[PBE] Y2Ru3Ni [R-3m, #166], neutral H interstitial (H_{i}), 24-atom cell: average DOS within approximately ±0.4 eV of the Fermi level = 0.845 states/eV per atom